Task: estimate the SevenNet-0 (machine-learned potential) result for PdIn2 (R3m) (remark: without LO-TO splitting).
Answer: highest-frequency Γ mode without LO–TO splitting 163 cm-1